isotropic Eliashberg theory in PBEsol gives Ru2Pd2Be3 [I4/mmm] an isotropic Migdal–Eliashberg critical temperature of 1.8 K.

r²SCAN gives GdOsH8 [I4mm] an E_f of -0.2 eV/atom.

r2SCAN+rVV10 predicts that C1 N1 Sc1 Ta1 [#129] has a degree of current spin polarization (negative when minority-spin dominated) of 0.0 %, a √⟨v_F²⟩ of 8.12 10⁵ m/s, a minimum plasma frequency over all directions of 1.15 eV, a product of bulk resistivity and electron mean free path of 17.2 10⁻¹⁶ Ω m², a ρλ along the best axis of 11.8 10⁻¹⁶ Ω m² and a ρλ figure of merit along the least favorable axis of 218.1 10⁻¹⁶ Ω m².

r²SCAN predicts that Ta4NiH5 (tantalum nickel hydride) [#119] has an E_f of -0.1 eV/atom.

r2SCAN+rVV10 predicts that RbNaF2 (rubidium sodium fluoride) [#166] has a calculated band gap of 6.6 eV.

r2SCAN, harmonic gives Al1 Ca2 O6 Sb1 [#14] (element: Sb) a one-dimensional root-mean-square displacement of antimony at 298 K from r2SCAN of 0.049 Å.

PBE0 predicts that Ag4PbSI4 [P3m1] has a magnetic moment of 0.0 μ_B/atom.

r²SCAN predicts that NbPdZn2 [Fm-3m] has a −ε′/ε″ (633 nm) of 0.00, a reflectance at 633 nm of 53 %, a visible light transmittance of a film 10 nm thick of 25 % and an E_p,mid/E_p,max of the three principal plasma energies of 1.

HSE gives B3 Ba2 Cl1 S6 [#174] an E_f of -1.3 eV/atom.

r²SCAN gives KGeIO6 [P312] a calculated band gap of 3.5 eV.

GGA-PBEsol predicts that ZrAs2 [P4/nmm] has a ρ_el-ph (T = 300 K, lowest-resistivity direction) of 15.66 uOhm cm, a ratio of the resistivity along the least conductive direction to that along the most conductive of 4.95, a phonon contribution to the electrical resistivity at 77 K (Ziman formula) of 3.16 uOhm cm, a temperature coefficient of resistivity (TCR) due to electron-phonon scattering at 300 K of 0.36 % per K, an electron momentum relaxation time at 300 K (Drude model) of 8.8 fs and a Drude plasma frequency ω_p from PBEsol of 5.12 eV.

r2SCAN+rVV10 predicts that Ba2CaWO6 (barium calcium tungstate) [#87] has an E_f of -3.1 eV/atom.